Relaxed structures from a DFT study of Fe on Al's site at the Sb core of the 30° Shockley partial in AlSb (F-43m)

They can include metastable forms and reference structures, such as a clean host or a free molecule. Learned potentials proposed many of the starting structures, and made any amorphous part.

The defect in the dipole's cell (Al287FeSb288, charge -3, net moment 4 μB), relaxed in r2SCAN:
576
Lattice="23.3494 -21.4254 1.0394 22.1577 21.4254 -0.9375 0 0 17.4789" pbc="T T T"
Sb 13.621 10.248 -0.398
Al 16.159 11.129 -0.26
Al 31.307 11.176 -0.333
Sb 18.732 6.676 -0.211
Sb 26.32 6.674 -0.177
Al 21.258 7.559 -0.175
Al 28.833 7.571 -0.237
Sb 21.237 10.234 -0.188
Sb 28.804 10.242 -0.24
Al 23.762 11.127 -0.183
Sb 16.188 13.811 -0.23
Al 18.727 14.695 -0.151
Al 26.291 14.705 -0.181
Al 18.786 3.998 -0.141
Al 26.389 4.001 -0.117
Sb 23.769 13.8 -0.142
Sb 18.792 17.371 -0.055
Sb 26.328 17.371 -0.094
Al 24.005 0.432 0.04
Al 21.334 18.278 -0.025
Sb 13.97 -0.463 0.076
Al 14.088 -3.128 0.255
Al 29.272 -3.122 0.254
Sb 31.916 -7.571 0.425
Al 11.658 -6.705 0.445
Sb 11.611 -4.056 0.407
Sb 34.466 -3.915 0.418
Al 34.447 -6.621 0.526
Sb 9.146 -7.599 0.638
Al 6.673 -3.087 0.782
Al 37.027 -3.07 0.915
Sb 6.734 -0.427 0.969
Al 4.291 0.452 1.06
Sb 44.875 -0.467 1.197
Al 42.388 0.441 1.25
Sb 4.645 3.123 1.34
Sb 37.192 -0.409 1.373
Al 7.252 3.957 1.401
Sb 7.256 6.656 1.519
Al 37.584 4.078 1.62
Sb 37.628 6.739 1.656
Al 9.803 7.525 1.699
Sb 10.221 -0.564 1.819
Sb 12.428 3.048 1.835
Sb 35.075 3.258 1.811
Al 32.594 7.636 1.803
Sb 32.574 10.295 1.827
Al 12.347 11.162 1.763
Sb 14.911 6.668 1.869
Sb 30.102 6.686 1.939
Sb 17.434 10.239 1.937
Al 14.939 3.981 1.954
Al 30.163 4.01 2.005
Sb 22.531 6.668 2.018
Al 17.442 7.558 1.96
Al 25.051 7.561 2.008
Sb 25.023 10.233 1.998
Al 19.967 11.126 1.995
Al 27.541 11.132 1.953
Sb 19.987 13.804 2.036
Sb 27.537 13.799 1.989
Sb 32.743 -0.456 2.119
Sb 20.074 3.109 2.065
Sb 27.659 3.108 2.07
Al 22.594 3.994 2.08
Al 22.518 14.7 2.053
Sb 22.573 17.374 2.149
Al 25.106 18.287 2.117
Sb 25.308 -0.463 2.218
Sb 17.689 -0.448 2.246
Al 12.617 0.379 2.232
Al 20.201 0.436 2.223
Al 27.816 0.435 2.181
Sb 20.404 -18.302 2.403
Al 22.931 -17.402 2.371
Sb 23.003 -14.724 2.45
Al 22.996 -6.695 2.447
Sb 22.933 -4.021 2.37
Al 17.846 -3.119 2.38
Al 25.453 -3.135 2.379
Al 17.982 -13.806 2.506
Al 25.538 -13.839 2.464
Sb 25.557 -11.158 2.489
Sb 17.985 -11.136 2.527
Al 20.503 -10.252 2.483
Al 28.093 -10.278 2.54
Sb 20.476 -7.579 2.458
Sb 28.08 -7.595 2.504
Al 15.407 -6.679 2.525
Sb 15.344 -4.011 2.457
Sb 30.568 -4.018 2.48
Al 33.093 -3.081 2.533
Al 12.929 -10.231 2.648
Sb 12.893 -7.561 2.649
Al 30.611 -6.698 2.584
Al 10.363 -3.075 2.588
Al 35.055 0.718 2.62
Sb 33.173 -11.194 2.695
Sb 35.719 -7.562 2.744
Al 7.89 -6.714 2.843
Sb 7.9 -4.065 2.912
Al 38.268 -6.706 2.984
Sb 38.326 -4.026 3.076
Al 8.155 0.4 3.135
Al 40.891 -3.149 3.178
Sb 3.082 -0.458 3.258
Al 0.596 0.447 3.321
Sb 41.142 -0.479 3.416
Al 38.65 0.393 3.513
Sb 8.483 3.058 3.633
Sb 38.807 3.094 3.752
Al 36.369 7.632 3.849
Al 11.059 3.879 3.948
Sb 11.075 6.597 3.923
Al 33.873 4.185 4.005
Sb 33.834 6.824 3.993
Al 13.603 7.536 4.029
Sb 13.615 10.238 3.974
Al 31.317 11.158 4.036
Al 28.838 7.576 4.129
Sb 28.805 10.246 4.127
Al 16.152 11.128 4.111
Sb 16.178 13.814 4.144
Sb 16.252 3.102 4.174
Sb 31.431 3.109 4.175
Al 18.78 3.989 4.232
Al 26.388 3.998 4.248
Sb 18.726 6.668 4.159
Sb 26.325 6.672 4.189
Al 21.254 7.555 4.196
Sb 21.237 10.232 4.181
Al 23.763 11.128 4.187
Sb 23.775 13.802 4.228
Al 18.72 14.695 4.224
Al 26.3 14.705 4.193
Al 31.525 0.412 4.328
Sb 23.878 3.104 4.272
Sb 18.779 17.372 4.326
Sb 26.345 17.378 4.281
Al 21.321 18.277 4.348
Sb 21.523 -0.458 4.396
Sb 29.028 -0.465 4.408
Al 16.372 0.429 4.417
Al 24.029 0.432 4.386
Sb 24.178 -18.297 4.55
Al 21.65 -3.129 4.539
Sb 13.85 -0.467 4.508
Al 19.153 -17.406 4.603
Al 26.73 -17.407 4.559
Al 21.746 -13.833 4.641
Sb 24.268 -7.591 4.64
Al 19.204 -6.689 4.638
Sb 19.14 -4.018 4.559
Sb 26.737 -4.033 4.586
Al 14.07 -3.129 4.649
Al 29.26 -3.128 4.63
Sb 19.224 -14.726 4.673
Sb 26.795 -14.724 4.656
Al 29.343 -13.85 4.726
Sb 21.762 -11.154 4.665
Sb 29.368 -11.159 4.742
Al 24.288 -10.268 4.669
Al 16.722 -10.245 4.717
Sb 16.692 -7.579 4.692
Al 26.797 -6.709 4.674
Sb 14.209 -11.135 4.799
Sb 31.92 -7.567 4.795
Al 11.625 -6.648 4.847
Sb 11.556 -3.965 4.836
Sb 34.483 -3.913 4.783
Al 31.908 -10.267 4.854
Al 34.453 -6.62 4.893
Sb 9.137 -7.606 5.01
Al 6.717 -3.144 5.147
Al 35.111 0.719 5.234
Al 37.066 -3.103 5.263
Sb 6.927 -0.471 5.357
Al 4.426 0.441 5.424
Sb 44.821 -0.466 5.584
Sb 37.419 -0.476 5.722
Al 42.327 0.443 5.653
Sb 4.639 3.121 5.708
Al 7.207 3.986 5.795
Sb 7.252 6.675 5.888
Al 37.609 4.081 5.951
Sb 37.635 6.741 6.007
Sb 35.118 3.236 6.133
Al 9.803 7.528 6.074
Al 12.346 11.162 6.133
Sb 12.392 3.027 6.223
Sb 14.898 6.649 6.243
Al 32.587 7.637 6.206
Sb 32.572 10.291 6.212
Al 14.931 3.957 6.329
Al 30.152 4.011 6.341
Sb 30.095 6.686 6.307
Al 17.434 7.546 6.329
Sb 17.429 10.229 6.304
Al 27.54 11.121 6.326
Sb 20.085 3.108 6.431
Sb 27.65 3.106 6.438
Al 22.603 3.994 6.448
Sb 22.534 6.668 6.385
Al 25.054 7.557 6.374
Sb 25.021 10.229 6.368
Al 19.964 11.118 6.363
Sb 19.987 13.796 6.402
Sb 27.529 13.788 6.368
Al 22.518 14.696 6.422
Sb 32.959 -0.395 6.474
Sb 22.575 17.371 6.512
Al 25.106 18.283 6.489
Sb 17.753 -0.461 6.565
Sb 25.28 -0.469 6.595
Al 20.25 0.437 6.562
Al 27.776 0.433 6.575
Al 22.924 -17.402 6.745
Sb 22.93 -4.025 6.736
Al 17.87 -3.132 6.738
Al 25.448 -3.139 6.748
Sb 20.391 -18.301 6.777
Sb 22.998 -14.722 6.822
Al 25.533 -13.833 6.839
Sb 20.476 -7.582 6.824
Al 22.995 -6.698 6.816
Sb 15.372 -4.039 6.809
Sb 30.592 -3.996 6.846
Al 12.625 0.388 6.765
Al 17.988 -13.806 6.869
Sb 25.557 -11.152 6.861
Sb 17.986 -11.137 6.892
Al 20.504 -10.254 6.851
Al 28.095 -10.271 6.917
Sb 28.089 -7.586 6.876
Al 15.426 -6.706 6.884
Al 33.123 -3.046 6.891
Al 12.941 -10.277 6.994
Sb 12.922 -7.62 6.971
Al 30.622 -6.682 6.953
Sb 33.172 -11.193 7.066
Sb 35.714 -7.561 7.117
Al 7.885 -6.745 7.225
Al 10.386 -3.238 7.167
Sb 7.876 -4.092 7.324
Al 38.26 -6.703 7.364
Sb 38.305 -4.02 7.471
Al 40.867 -3.138 7.558
Sb 3.116 -0.459 7.582
Al 0.626 0.447 7.649
Al 8.012 0.44 7.654
Sb 41.044 -0.46 7.828
Sb 10.394 -0.663 7.898
Al 38.545 0.475 7.966
Sb 8.461 3.088 8.011
Sb 38.786 3.15 8.136
Al 36.374 7.602 8.213
Al 11.058 3.891 8.344
Al 33.869 4.058 8.349
Sb 11.069 6.603 8.3
Sb 13.613 10.237 8.343
Sb 33.858 6.726 8.352
Al 13.603 7.536 8.403
Al 31.305 11.15 8.41
Sb 16.277 3.1 8.541
Sb 31.393 3.132 8.534
Sb 18.733 6.675 8.528
Al 28.832 7.56 8.502
Sb 28.8 10.229 8.5
Al 16.154 11.121 8.479
Sb 16.184 13.805 8.508
Al 31.604 0.469 8.616
Sb 23.881 3.103 8.644
Al 18.797 3.999 8.597
Al 26.391 3.997 8.62
Sb 26.318 6.669 8.561
Al 21.261 7.559 8.564
Sb 21.236 10.234 8.552
Al 23.762 11.125 8.558
Sb 23.767 13.799 8.601
Al 18.724 14.692 8.588
Al 26.29 14.697 8.571
Sb 29.097 -0.455 8.744
Sb 18.787 17.368 8.681
Sb 26.318 17.367 8.661
Al 21.328 18.276 8.712
Sb 14.102 -0.498 8.839
Sb 21.52 -0.46 8.767
Al 16.559 0.436 8.764
Al 24.02 0.43 8.764
Sb 24.18 -18.298 8.918
Al 26.729 -17.409 8.942
Sb 19.146 -4.025 8.928
Al 21.654 -3.132 8.908
Al 19.151 -17.397 8.981
Sb 19.219 -14.718 9.047
Sb 26.795 -14.726 9.024
Al 21.743 -13.829 9.014
Sb 21.761 -11.15 9.036
Al 24.288 -10.264 9.042
Sb 24.27 -7.586 9.01
Al 19.206 -6.697 9.006
Al 26.799 -6.703 9.044
Sb 26.744 -4.024 8.954
Al 14.136 -3.178 9.016
Al 29.27 -3.123 8.993
Al 29.344 -13.86 9.113
Sb 29.367 -11.168 9.117
Al 16.719 -10.262 9.086
Sb 16.695 -7.594 9.063
Sb 14.207 -11.162 9.164
Al 31.906 -10.271 9.227
Sb 31.915 -7.57 9.166
Al 11.695 -6.855 9.216
Sb 11.702 -4.231 9.223
Sb 34.464 -3.914 9.158
Al 34.446 -6.621 9.266
Sb 9.146 -7.627 9.385
Al 6.674 -3.137 9.542
Al 37.026 -3.069 9.653
Sb 6.745 -0.461 9.805
Al 4.284 0.452 9.833
Sb 44.87 -0.468 9.922
Al 42.383 0.444 9.98
Sb 37.188 -0.407 10.11
Sb 4.623 3.121 10.095
Al 7.211 3.953 10.22
Sb 7.251 6.65 10.275
Al 37.582 4.08 10.358
Sb 37.624 6.741 10.393
Al 9.798 7.522 10.458
Al 32.591 7.621 10.544
Al 12.345 11.159 10.504
Sb 12.441 3.05 10.584
Sb 35.073 3.258 10.55
Sb 14.914 6.666 10.611
Sb 32.576 10.276 10.569
Al 14.965 3.981 10.695
Al 30.161 4.003 10.745
Sb 30.099 6.677 10.679
Al 17.446 7.557 10.7
Al 25.055 7.56 10.747
Sb 17.433 10.238 10.677
Sb 25.023 10.231 10.738
Al 19.966 11.124 10.735
Al 27.542 11.123 10.695
Sb 27.536 13.788 10.736
Sb 20.091 3.111 10.801
Sb 27.656 3.105 10.81
Al 22.606 3.998 10.817
Sb 22.536 6.671 10.755
Sb 19.981 13.801 10.775
Al 22.511 14.696 10.796
Sb 10.44 -0.69 10.946
Sb 32.739 -0.456 10.86
Al 20.285 0.441 10.95
Al 27.813 0.432 10.92
Sb 22.558 17.369 10.888
Al 25.085 18.281 10.871
Sb 17.805 -0.463 10.966
Sb 25.305 -0.464 10.956
Al 12.843 0.415 10.996
Sb 20.402 -18.3 11.144
Al 22.93 -17.401 11.118
Sb 22.933 -4.02 11.108
Al 17.893 -3.136 11.115
Al 25.453 -3.135 11.118
Sb 23 -14.722 11.191
Al 17.98 -13.808 11.246
Al 25.535 -13.839 11.214
Sb 25.554 -11.158 11.232
Al 20.501 -10.253 11.222
Sb 20.475 -7.58 11.197
Sb 28.077 -7.597 11.248
Al 22.995 -6.695 11.186
Sb 15.403 -4.051 11.197
Sb 30.565 -4.017 11.221
Sb 17.983 -11.138 11.267
Al 28.091 -10.28 11.291
Al 15.44 -6.719 11.26
Al 30.608 -6.697 11.325
Al 33.091 -3.081 11.273
Sb 33.169 -11.197 11.437
Al 12.957 -10.326 11.382
Sb 12.959 -7.684 11.387
Al 10.435 -3.323 11.395
Al 35.052 0.719 11.36
Sb 35.717 -7.564 11.483
Al 7.894 -6.74 11.594
Al 38.266 -6.708 11.722
Sb 7.897 -4.09 11.68
Sb 38.323 -4.027 11.813
Al 40.887 -3.149 11.916
Sb 3.048 -0.466 12.001
Al 8.156 0.338 12.02
Al 0.572 0.449 12.049
Sb 41.138 -0.478 12.148
Al 38.647 0.397 12.249
Sb 8.515 3.013 12.394
Sb 38.802 3.099 12.493
Al 36.374 7.615 12.602
Al 11.088 3.869 12.726
Al 33.871 4.182 12.747
Sb 11.08 6.589 12.666
Sb 33.834 6.82 12.737
Sb 13.615 10.238 12.713
Al 13.606 7.537 12.772
Al 31.316 11.148 12.777
Sb 16.281 3.108 12.914
Sb 31.429 3.107 12.917
Sb 18.737 6.677 12.898
Sb 26.325 6.671 12.93
Al 21.262 7.56 12.934
Al 28.838 7.571 12.87
Sb 21.238 10.234 12.92
Sb 28.805 10.238 12.869
Al 16.152 11.129 12.851
Al 23.763 11.126 12.928
Sb 16.175 13.814 12.882
Al 26.292 14.701 12.937
Sb 23.879 3.105 13.014
Al 18.799 4.001 12.968
Al 26.388 3.997 12.989
Sb 23.77 13.798 12.968
Al 18.716 14.695 12.963
Sb 26.334 17.365 13.019
Al 16.533 0.44 13.121
Al 24.04 0.433 13.135
Al 31.52 0.41 13.07
Sb 18.772 17.371 13.065
Al 21.312 18.277 13.09
Sb 14.072 -0.476 13.202
Sb 21.539 -0.456 13.155
Sb 29.021 -0.464 13.151
Sb 24.176 -18.298 13.296
Al 19.149 -17.403 13.345
Al 26.732 -17.414 13.338
Sb 19.155 -4.02 13.312
Sb 26.733 -4.03 13.328
Al 21.661 -3.128 13.284
Sb 19.219 -14.723 13.416
Sb 26.795 -14.729 13.4
Al 21.741 -13.83 13.383
Sb 21.756 -11.151 13.407
Al 24.284 -10.266 13.411
Sb 16.702 -7.586 13.447
Sb 24.263 -7.588 13.383
Al 19.211 -6.691 13.384
Al 26.792 -6.706 13.416
Al 14.119 -3.152 13.365
Al 29.257 -3.128 13.371
Al 29.349 -13.87 13.498
Sb 29.37 -11.174 13.488
Al 16.725 -10.253 13.464
Sb 31.919 -7.569 13.534
Sb 34.482 -3.913 13.522
Sb 14.218 -11.157 13.565
Al 31.906 -10.269 13.598
Al 11.687 -6.795 13.565
Al 34.452 -6.621 13.632
Sb 11.671 -4.159 13.572
Sb 9.153 -7.621 13.756
Al 6.685 -3.105 13.892
Al 37.066 -3.103 14.003
Al 35.112 0.719 13.976
Sb 6.88 -0.472 14.224
Al 4.4 0.419 14.167
Sb 44.806 -0.466 14.318
Al 42.317 0.443 14.387
Sb 37.422 -0.476 14.461
Sb 4.664 3.099 14.459
Al 7.272 3.892 14.625
Sb 7.268 6.612 14.637
Al 37.608 4.082 14.699
Sb 10.311 -0.598 14.811
Sb 37.634 6.742 14.766
Al 9.802 7.519 14.819
Sb 35.117 3.235 14.875
Al 32.586 7.639 14.949
Al 12.345 11.161 14.873
Sb 12.438 3.037 14.97
Sb 14.915 6.667 14.979
Sb 30.095 6.686 15.05
Sb 17.435 10.238 15.043
Sb 32.574 10.293 14.956
Al 14.946 3.979 15.063
Al 30.151 4.012 15.083
Sb 22.538 6.672 15.126
Al 17.445 7.558 15.067
Al 25.057 7.562 15.115
Sb 25.027 10.235 15.107
Al 19.968 11.123 15.103
Al 27.545 11.134 15.064
Sb 19.987 13.799 15.141
Sb 27.546 13.8 15.102
Sb 32.959 -0.395 15.213
Sb 20.087 3.113 15.174
Sb 27.649 3.107 15.18
Al 22.604 3.998 15.19
Al 22.516 14.697 15.161
Al 25.097 18.286 15.224
Sb 17.767 -0.453 15.341
Al 12.678 0.358 15.318
Al 20.259 0.442 15.323
Al 27.772 0.434 15.322
Sb 22.569 17.369 15.25
Sb 25.275 -0.466 15.35
Sb 20.387 -18.302 15.517
Al 22.919 -17.402 15.488
Sb 22.928 -4.021 15.487
Al 17.875 -3.125 15.484
Al 25.446 -3.137 15.494
Sb 22.996 -14.722 15.561
Al 17.986 -13.803 15.615
Al 25.532 -13.834 15.582
Sb 25.557 -11.152 15.599
Sb 17.984 -11.134 15.643
Al 20.501 -10.251 15.597
Sb 20.473 -7.578 15.576
Sb 28.088 -7.585 15.614
Al 15.427 -6.694 15.63
Al 22.992 -6.695 15.561
Sb 15.379 -4.026 15.562
Sb 30.591 -3.995 15.585
Al 33.123 -3.046 15.631
Al 28.094 -10.27 15.655
Al 30.622 -6.681 15.692
Al 10.392 -3.088 15.692
Sb 33.172 -11.199 15.803
Al 12.946 -10.282 15.76
Sb 12.934 -7.632 15.755
Sb 35.713 -7.562 15.855
Al 7.898 -6.697 15.958
Sb 7.906 -4.048 16.042
Al 38.26 -6.703 16.104
Sb 38.306 -4.02 16.211
Al 40.868 -3.139 16.3
Sb 3.071 -0.46 16.318
Al 0.6 0.449 16.389
Fe 8.419 0.243 16.478
Sb 41.05 -0.461 16.571
Al 38.55 0.471 16.708
Sb 8.547 2.928 16.788
Sb 38.787 3.146 16.878
Sb 11.091 6.611 17.03
Al 36.37 7.618 16.971
Al 11.046 3.898 17.077
Al 33.87 4.061 17.09
Sb 33.859 6.732 17.095
Al 13.611 7.55 17.137
Sb 16.266 3.109 17.281
Sb 31.395 3.134 17.275
Al 31.607 0.471 17.357
Sb 23.877 3.105 17.387
Sb 21.499 -0.456 17.538
Sb 29.1 -0.454 17.485
Al 16.451 0.436 17.491
Sb 24.182 -18.298 17.654
Al 19.151 -17.398 17.722
Al 26.738 -17.416 17.674
Sb 19.132 -4.014 17.686
Sb 26.745 -4.023 17.695
Al 21.644 -3.128 17.657
Sb 19.221 -14.719 17.788
Sb 26.8 -14.73 17.759
Al 29.353 -13.867 17.836
Al 21.744 -13.829 17.754
Sb 21.762 -11.15 17.776
Sb 29.37 -11.172 17.848
Al 24.289 -10.264 17.78
Al 16.714 -10.246 17.835
Sb 16.683 -7.576 17.819
Sb 24.272 -7.585 17.751
Al 19.197 -6.687 17.757
Al 26.8 -6.701 17.782
Sb 14.201 -11.141 17.939
Al 31.907 -10.272 17.963
